Simulation summary

Crystal  Space group  System  Theory  Unit-cell edge length a [Å]  Lattice parameter b [Å]  c-axis length [Å]  Calculated density [g/cm³]  Average distance from each atom to its closest neighbor [Å]  Shortest Mo–neighbor distance in the first coordination shell [Å]
W3MoSe8  Pmm2, no. 25  +3% biaxial strain parallel to (010)  PBE+D3(BJ)  3.379  12.63  5.853  8.505  2.553  2.550